Calculated properties

the reaction Si(CH3)(OC(CH3)(CHC(CH3)(O)))* → SiOC(CH3)(CHC(CH3)(O))* + CH3* on Ir(111) | harmonic transition-state theory on rev-vdW-DF2 (remark: this method missed its lab check on barriers) | log10 of the forward rate constant in s⁻¹ (200 °C): 1.0 | log10 of the forward rate constant in s⁻¹ (300 °C): 3.0 | log10 of the forward rate constant in s⁻¹ (400 °C): 4.5 | log10 of the backward rate constant in s⁻¹ (300 °C, per site at unit coverages): 8.5
B occupying a single Si vacancy 2.6 Å below the MnP-type RhSi(011) surface with Si termination, axis convention b < a < c | rev-vdW-DF2 (remark: this method missed its lab check on pure metals) | substitution energy (B taken from gaseous BH3 minus 3/2 H2, Si returned to solid Si): 0.71 eV | segregation energy (from the like site 4.2 Å deep, negative if this site is favored): -0.08 eV